First-principles data

Q: What does DFT (r2SCAN) give for PuAuCd2O6 (C2/m)?
A: The electron band mass is 2.30 m0.

Q: What does r2SCAN+rVV10 give for RbLiCdCl4 (P21/m)?
A: The electron band mass is 0.54 m0.